| Formula | Space group | System | Method | Remark | Surface energy [J/m²] |
|---|---|---|---|---|---|
| (10-10) α-NaS surface | - | slab thickness = 17.7 Å | revTPSS | doubtful: it includes the strain energy of another functional's geometry | 0.4 |
| (110) Pt2CoFe surface | Pmmm | slab thickness = 4.4 Å | GGA-PBE | doubtful: the reference from which the result counts may be unsound | 1.1 |
| (110) HfNF surface | F-43m | slab thickness = 16.3 Å | r²SCAN | - | 1.2 |
| In3Ga2P3As2 | Cm | (010) surface, 8.3 Å film | GGA-PBE | - | 0.5 |